Calculated properties

When the gas-phase reaction GeF2(OH)2 → GeF(OH)2 + F is calculated with PBE0-D3(BJ), the Ge-F distance to the leaving ligand in the reactant is 1.711 Å, the total Wiberg-Mayer bond order to the leaving ligand is 0.66, the relaxed force constant of the bond that breaks is 468 N/m, the Bader charge on the leaving ligand in the reactant is -0.72 e and the electronic dissociation energy to unrelaxed fragments is 528 kJ/mol.